Y4C4IBr3, 2D form by DFT-PBEsol (remark: doubtful: it includes the strain energy of another functional's geometry) => ΔHf -1.2 eV/atom
hexagonal WSi2 (space group P6222), (0001) surface, 8.8 Å film by DFT-PBEsol => WF 4.4 eV; vs measured: WSi2 (I4/mmm): work function 4.62 eV
PbSb2O6-type SrSb2O6, neutral vacant antimony site, 27-atom supercell, referenced to the pure elements by MACE-MPA-0 (machine-learned potential) => E_f 13.4 eV
InGaSe2 (space group P3m1), Fe substituting for Ga (site 1 of 2), 1 in 8 by PET-OMat-S+D3(BJ) (machine-learned potential) => substitutional energy 1.6 eV